Computed values

Calculations on ordered CdS₀.₂Se₀.₂Te₀.₆ (Cm, monoclinic) (+3% biaxial strain in the (001) plane) with HSE06 yield a computed lowest direct band-gap energy E_dir of 1.274 eV, a strain energy of 7.688 meV atom⁻¹ and a direction-averaged in-plane stress σ_ip (positive for tension) of 1.347 GPa.
Calculations on K₂TlPO₄ (Imm2, orthorhombic) (+1.5% biaxial strain in the (001) plane, other dimensions held) with r2SCAN+D3(BJ) yield a computed lowest direct band-gap energy E_dir of 4.172 eV.
With LDA, we obtain for SiS₂ (I4/mcm, tetragonal) an E_onset (α = 10 μm⁻¹) of 3.835 eV, a reflectivity at 589 nm of 17.86 %, an index of refraction at 589 nm of 2.464, a 589 nm extinction coefficient of 0.000, an index of refraction at 193 nm of 2.678 and a 193 nm extinction coefficient of 1.861.
With EV93, we obtain for InTe2 (P-3m1) (-1% biaxial strain in the (10-10) plane) a density of electronic states g(E) within roughly 0.2 eV on either side of the Fermi level of 0.579 states/eV per atom and an average Fermi velocity of 7.100 10⁵ m/s.